When Pd1 Pt1 Sn8 (C222) (uniaxial [100] strain of -1%) is calculated with SCAN, the density of states within about 0.2 eV of the Fermi level is 0.329 states/eV per atom.
We ran PBE on Al1 Mo1 (R-3m) and found that its density is 6.515 g/cm³, its mean distance to the nearest neighbour is 2.786 Å, its lattice constant a is 2.832 Å, its lattice constant c is 13.53 Å and its mean distance from the Mo site to its 12 nearest neighbours is 2.809 Å.